Computed values

| crystal | space group | theory | largest spin moment on one atom [μB] |
|---|---|---|---|
| rhombohedral CoLi35O36 | R-3m | AK13 | 1.947 |